First-principles data

We ran HSE06 on CdAgI3 (Cc, monoclinic) and found that its decomposition energy (negative if stable) is 16 meV atom⁻¹.
We ran r2SCAN+rVV10 on Pb2SrAs2 (P-3m1, trigonal) and found that its heat of formation is -0.67 eV per atom.
We ran r2SCAN on KB4N4 (P-6m2) and found that its minimum principal-axis plasma energy ħω_p,min is 1.02 eV, its integrated solar absorptance A_sol of an optically flat surface is 59 %, its plasmonic figure of merit −ε′/ε″ at 532 nm is 0.00, its reflectance (532 nm) is 14 %, its daylight transmittance at a film thickness of 10 nm is 92 % and its reflectance difference between polarizations at 532 nm is 42 points.
In the lab, HgBr (I4/mmm) shows a formation enthalpy of -206.94 kJ/mol for Hg2Br2 (298 K). When HgBr (mercurous bromide) (I4/mmm, tetragonal) is calculated with r2SCAN+rVV10, the heat of formation is -0.49 eV per atom.